{"compound": "beta-Ga₂O₃", "space_group": "C2/m", "system": "nearest-neighbor F_O–C_O pair, O site (3 × Ga, 1.84–1.94 Å), q = +1", "method": "DFT (r2SCAN)", "remark": "such values missed their lab check, which had only other elements", "initial-state Ga 2p core-level binding energy shift relative to the pristine crystal for an atom 4.0 Å from the defect center [eV]": 0.78, "initial-state Ga 2p core-level binding energy shift relative to the pristine crystal for an atom 4.6 Å from the defect center [eV]": 0.55}
{"compound": "hexagonal GaN", "system": "nearest-neighbor V_N–As_N pair, in the q = +3 charge state", "method": "DFT (r2SCAN)", "remark": "such values missed their lab check, which had only other elements", "initial-state Ga 2p core-level binding energy shift relative to the pristine crystal for an atom 1.7 Å from the defect center [eV]": 2.14, "initial-state Ga 2p core-level binding energy shift relative to the pristine crystal for an atom 2.5 Å from the defect center [eV]": 1.36, "average change in gallium 2p binding energy from its perfect-crystal value for 2 atoms 2.8 Å from the defect center (initial-state approximation) [eV]": 2.03, "average change in gallium 2p binding energy from its perfect-crystal value for 2 atoms 3.4 Å from the defect center (initial-state approximation) [eV]": 1.06, "initial-state Ga 2p core-level binding energy shift relative to the pristine crystal for an atom 3.7 Å from the defect center [eV]": 1.97}
{"compound": "zinc-blende GaAs", "space_group": "F-43m", "system": "Zr on Ga's site, charge +1", "method": "DFT (r2SCAN)", "remark": "such values missed their lab check, which had only other elements; one k-point can split like atoms by about 0.3 eV", "average change in gallium 2p binding energy from its perfect-crystal value for 12 atoms 4.1 Å from the defect center (initial-state approximation) [eV]": 0.28}
{"compound": "InGaZnO₄", "space_group": "P2/m", "system": "nearest-neighbor Sn_Ga–N_O pair, ordered rows of gallium and zinc, defect charge 0, at the oxygen position 1.88 to 2.15 Å from 2 Ga and 1.97 Å from 2 Zn", "method": "DFT (r2SCAN)", "remark": "such values missed their lab check, which had only other elements", "initial-state Ga 2p core-level binding energy shift relative to the pristine crystal for an atom 2.4 Å from the defect center [eV]": -0.14, "average change in zinc 2p binding energy from its perfect-crystal value for 2 atoms 2.4 Å from the defect center (initial-state approximation) [eV]": -0.02, "average change in zinc 2p binding energy from its perfect-crystal value for 2 atoms 3.6 Å from the defect center (initial-state approximation) [eV]": -0.07, "initial-state In 3d core-level binding energy shift relative to the pristine crystal for an atom 4.6 Å from the defect center [eV]": 0.07}
{"compound": "CuAu-I ordered InGaAs2", "space_group": "P-4m2", "system": "vacancy of Ga next to interstitial H, In and Ga in alternate (001) planes (the real alloy is mostly random), charge -2", "method": "DFT (r2SCAN)", "remark": "such values missed their lab check, which had only other elements; one k-point can split like atoms by about 0.3 eV", "initial-state Ga 2p core-level binding energy shift relative to the pristine crystal for an atom 3.7 Å from the defect center [eV]": -0.40, "average change in indium 3d binding energy from its perfect-crystal value for 2 atoms 3.7 Å from the defect center (initial-state approximation) [eV]": -0.31, "average change in indium 3d binding energy from its perfect-crystal value for 2 atoms 4.0 Å from the defect center (initial-state approximation) [eV]": -0.51, "average change in gallium 2p binding energy from its perfect-crystal value for 2 atoms 4.2 Å from the defect center (initial-state approximation) [eV]": -0.62, "average change in indium 3d binding energy from its perfect-crystal value for 2 atoms 4.2 Å from the defect center (initial-state approximation) [eV]": -0.53, "average change in indium 3d binding energy from its perfect-crystal value for 2 atoms 4.6 Å from the defect center (initial-state approximation) [eV]": -0.53}